DFT results

formula & space group & case & functional & result \\
\hline
Li$_{2}$CaBr$_{4}$ & Cmmm & - & r2SCAN & shear modulus G 12 GPa; Young's modulus of elasticity 29 GPa \\
Cu$_{2}$CdSiS$_{4}$ & Pmn2$_{1}$ & temperature: 300, mass of: Cd, mass: 200.6 & Boltzmann equation in r²SCAN, with Cd's mass set to 200.6 & share of κ$_{lat}$ due to interband phonon tunnelling at 300 K (r2SCAN, Boltzmann equation, mass substitution on one element) 4.07 %; four-phonon contribution to the total scattering rate of heat-carrying phonons at 300 K with one element's mass modified (BTE, r2SCAN) 13.4 %; phonon mean free path at 50% cumulative lattice thermal conductivity at 300 K (BTE, r2SCAN, one element's mass changed) 166.2 nm; lattice thermal conductivity along the a axis at 300 K from the Boltzmann transport equation in r2SCAN with the atomic mass of one element changed 3.65 W m⁻¹ K⁻¹; κ$_{L}$ along b at 300 K (r2SCAN, phonon BTE, modified mass for one element) 2.62 W m⁻¹ K⁻¹; κ$_{L}$ along c at 300 K (r2SCAN BTE, mass of one atomic species changed) 3.35 W m⁻¹ K⁻¹ \\
Y$_{2}$HfO$_{5}$ & Pnma & - & r²SCAN, of the electrons alone, at long wavelengths & n$_{max}$ − n$_{min}$ 0.049; refractive index 2.136 \\
ScV$_{2}$Al$_{4}$(321) slab & I4/mmm & - & PBEsol & work function φ 4.15 eV \\